First-principles data

PBE0 gives tetragonal lead titanate a calculated energy gap of 3.94 eV.
WC gives tetragonal potassium hexabromostannate (space group P4/mnc) (+2% uniaxial strain along [100], other dimensions held) a calculated energy gap of 1.46 eV.
PBE predicts that CoNi3Si8 (space group R-3m) (+1% biaxial strain in the (0001) plane, other dimensions held) has a calculated energy gap of 0.00 eV.
HSE06 gives SnTiS4 (space group P3m1) (at 2 GPa) a calculated energy gap of 0.92 eV.
HSE06@PBE gives K2PbSnF6 (space group P4/mmm) a calculated energy gap of 2.78 eV.
PBE predicts that CuTiSb (space group P63/mmc) has a calculated energy gap of 0.00 eV.
PBE gives H2CdGeO4 (space group Pm) a calculated energy gap of 1.45 eV.
Measurements on unstrained AlSb (zincblende, F-43m) find a band gap of 1.62 eV. HSE06@PBE gives wurtzite aluminum antimonide (-2.4% biaxial strain in the (11-20) plane) a calculated energy gap of 1.23 eV.
HSE06@PBE predicts that AgNbS3 (space group R3c) has a calculated energy gap of 1.09 eV.
revTPSS gives Zr2N2O (space group I4/mmm) a calculated energy gap of 1.67 eV.
r2SCAN predicts that Sc2ZnS2Se2 (space group Cmm2) (on the lattice of ZnAl2S2Se2) has a calculated energy gap of 1.67 eV.
HSE06@PBE gives Hg4GeS6 (space group Cc) a calculated energy gap of 1.11 eV.
HSE06@PBE predicts that a two-dimensional crystal of aluminum chloride (AlCl3) has a calculated energy gap of 7.00 eV.
LDA gives SnBi2PbO6 (space group R3) a calculated energy gap of 2.04 eV.
LDA (VWN) gives Si5Ge3 (space group P-43m) (at 2 GPa) a calculated energy gap of 0.36 eV.
r2SCAN gives a two-dimensional crystal of gallium telluride (GaTe) (on the lattice of GaSe) a calculated energy gap of 1.12 eV.
SCAN gives KCu4O3 (space group P4/mmm) a calculated energy gap of 0.00 eV.
PBE predicts that AlB3N2P2 (space group P3m1) (at 1 GPa) has a calculated energy gap of 0.00 eV.
GW (G0W0 from PBE) gives In2ScYN4 (space group Pmm2) (+1.6% uniaxial strain along [100]) a calculated energy gap of 1.84 eV.
PBEsol predicts that a two-dimensional crystal of PtNbS4 (+1.2% biaxial strain in its plane) has a calculated energy gap of 0.00 eV.
When unstrained ZnTe0.5Se0.5 (alloy, F-43m) is measured, the band gap is 2.3 eV. PBE predicts that ordered ZnTe0.5Se0.5 (space group P-4m2) (-1% biaxial strain in the (100) plane) has a calculated energy gap of 0.86 eV.
PBE0@PBE gives ordered In0.75Ga0.25Se0.75S0.25 (space group P3m1) a calculated energy gap of 1.72 eV.
r2SCAN predicts that ordered W0.25Mo0.75S2 (space group P-6m2) (+2% biaxial strain in the (0001) plane, other dimensions held) has a calculated energy gap of 0.72 eV.
When Al0.25Ga0.75N (alloy) is measured, the optical gap is 4.2 eV (film, nanostructure, 10 K, approximate absorption edge, waveguide layer in GaN quantum dot heterostructure, photoluminescence excitation). LDA predicts that ordered Al0.25Ga0.75N (space group Cm) (+1.5% shear strain between [001] and [010]) has a calculated energy gap of 2.57 eV.